DFT results

* a-SiO<sub>2</sub> with a surface OH coverage of 4.1 per nm², reaction O-H* + Ru(EtCp)(dmpd) → O-Ru(EtCp)* + Hdmpd (Ru(EtCp)(dmpd) = (2,4-dimethylpentadienyl)(ethylcyclopentadienyl)ruthenium) at a full inhibitor layer of bis(dimethylamino)dimethylsilane (bound by SiMe2(NMe2)2 + H* → SiC4H12N* + C2H7N; 2.1 per nm²), less one molecule per cell,, 1.45 nm² cell: optB88-vdW//r2SCAN+rVV10 (remark: not checked against measurements; from a constrained structure, not a true saddle; one patch of a glass that a learned potential made; the reference layer relaxed to a lower form; the slab has a lower form) ΔE‡ relative to the separated reactants -0.04 eV, E<sub>TS</sub> − E<sub>IS</sub>, with the adsorbed state as initial state (IS) 1.16 eV, ΔE<sub>TS</sub> = E<sub>TS</sub>(with inhibitor) − E<sub>TS</sub>(without inhibitor), best site on each surface 0.79 eV